We ran DFT (PBEsol) on rhombohedral BaTiO3 (at a pressure of 2.5 GPa) and found that its lowest optical phonon at the zone centre (negative if imaginary) is 160.0 cm⁻¹.
We ran PW91 on MoVC2 (R-3m) and found that its density of states within about 0.2 eV of the Fermi level is 0.563 states/eV per atom and its mean Fermi velocity is 5.086 10⁵ m/s.
We ran PET-OMAD-S (machine-learned potential) on BaLi3 (#225) and found that its highest zone-centre vibration of the computed cell is 225.1 cm⁻¹.
We ran PET-OMAD-S (machine-learned potential) on ordered In0.5Al0.5Sb (#115) and found that its shear modulus (Hill average) is 24.06 GPa, its Young's modulus (Hill average) is 61.53 GPa, its elastic constant C11 is 84.74 GPa, its elastic constant C12 is 18.78 GPa, its elastic constant C13 is 35.88 GPa and its elastic constant C33 is 66.95 GPa.